Calculated properties

Ni3In2Pb (P6/mmm) by r2SCAN meta-GGA => ρ 9.71 g/cc, decomposition energy ΔEd (compound minus competing phases) 21 meV atom⁻¹, crystal binding energy relative to isolated atoms 3.72 eV atom⁻¹, total DOS at the Fermi energy 0.63 per eV per atom